Calculated properties

Calculations on Rb2PBr5 (space group I4mm, #107) with PET-OMat-S (machine-learned potential) yield a bulk modulus K of 9 GPa.

Calculations on VB3 (space group R-3m) with PET-OMat-S (machine-learned potential) yield a bulk modulus K of 237 GPa.

Calculations on Al4N2AsSb (space group Pmm2, #25) with PET-OMAD-S (machine-learned potential) (remark: doubtful: it relaxed to a cell whose proportions differ from the given one's by over 8%) yield a bulk modulus K of 85 GPa.

With GGA-PBEsol, we obtain for Cs2CaMgAs2 (space group P-4m2) a bulk modulus K of 23 GPa.

Calculations on the lithium cadmium indium selenide LiCdInSe3 (space group Cm, #8) with GGA-PBEsol yield a bulk modulus K of 37 GPa.

With PET-OMAD-S (machine-learned potential), we obtain for the titanium molybdenum silicide TiMoSi (space group Fmmm, #69) a bulk modulus K of 178 GPa.

Calculations on PtSbSe (space group Pmn21, #31) with GGA-PBEsol yield a bulk modulus K of 113 GPa.

Calculations on Hg4Se3Te (space group Cm, #8) with GGA-PBEsol yield a bulk modulus K of 46 GPa.

With HSE, we obtain for LiCu2BiS4 (space group I-42m) a bulk modulus K of 51 GPa.

With HISS, we obtain for intermetallic NaPd2 (space group Fd-3m, #227) a bulk modulus K of 80 GPa.

With GGA-PBEsol, we obtain for the barium aluminum niobium oxide Ba2AlNbO6 (space group Fm-3m, #225) a bulk modulus K of 173 GPa.

With GGA-PBEsol, we obtain for Y2Ti2GeSi (space group P4mm, #99) a bulk modulus K of 95 GPa.

Calculations on intermetallic Ti2WAl (space group P4/mmm, #123) with PET-OMAD-S (machine-learned potential) yield a bulk modulus K of 138 GPa.

Calculations on the strontium mercury fluoride Sr3HgF8 (space group Pm-3m, #221) with GGA-PBEsol yield a bulk modulus K of 80 GPa.

With MACE-MPA-0 (machine-learned potential), we obtain for the calcium lead tungsten oxide CaPb2WO6 (space group C2/m, #12) a bulk modulus K of 107 GPa.

With GGA-PBEsol, we obtain for the yttrium bismuth antimonide Y4Bi3Sb (space group Cmmm, #65) a bulk modulus K of 61 GPa.

With HISS, we obtain for Ra2ZnTeO6 (space group Fm-3m, #225) a bulk modulus K of 134 GPa.

Calculations on wurtzite ZnSe (space group P63mc, #186) with GGA-PBEsol yield a bulk modulus K of 66 GPa. Experiment gives ZnSe (zincblende, F-43m) a bulk modulus of 62 GPa (ultrasonic).

Calculations on HgZn3SSe3 (space group Cm, #8) with Stillinger-Weber (force field) yield a bulk modulus K of 69 GPa.

With GGA-PBEsol, we obtain for TiTaAl2 (space group Cmmm) a bulk modulus K of 144 GPa.

With PET-OMat-S (machine-learned potential), we obtain for intermetallic MnRu4Ga3 (space group R-3m, #166) (remark: not the ground state) a bulk modulus K of 196 GPa.

With GGA-PBEsol, we obtain for intermetallic Mn3FeAl4 (space group P4/mmm, #123) a bulk modulus K of 161 GPa.

Calculations on Ga4TeSe2S (space group Pm) with rVV10 yield a bulk modulus K of 29 GPa.

Calculations on Rb2Cs2Zn4AsP3 (space group Cm, #8) with PET-MAD-S 1.6 (machine-learned potential) yield a bulk modulus K of 37 GPa.

Calculations on the barium strontium fluoride BaSrF4 (space group P4/mmm, #123) (1/1 SL) with PET-MAD-S 1.6 (machine-learned potential) yield a bulk modulus K of 66 GPa.

Calculations on ZrSSe (space group Pnma) with GGA-PBEsol yield a bulk modulus K of 79 GPa.

Calculations on InGa2BAs4 (space group Cm, #8) with GGA-PBEsol yield a bulk modulus K of 73 GPa.

Calculations on intermetallic ZrZnIn (space group P63/mmc, #194) with PET-OMAD-S (machine-learned potential) (remark: doubtful: the cell is unstable against strain in DFT) yield a bulk modulus K of 93 GPa.

Calculations on intermetallic Sc2Ru3Ga (space group Cmmm, #65) with GGA-PBEsol yield a bulk modulus K of 176 GPa.

With r²SCAN, we obtain for ZrOSe (space group P4/nmm, #129) a bulk modulus K of 151 GPa.

Calculations on Gd3As2Bi (space group P-3m1, #164) with MACE-MPA-0 (machine-learned potential) yield a bulk modulus K of 65 GPa.

With PET-MAD-S 1.6 (machine-learned potential), we obtain for the niobium ruthenium aluminum carbide Nb6RuAlC4 (space group P-6m2, #187) a bulk modulus K of 211 GPa.